DFT results

Task: estimate the HSE result for ordered Si0.5Sn0.5 in Pnnm, no. 58.
Answer: calculated lowest direct band-gap energy E_dir 0.724 eV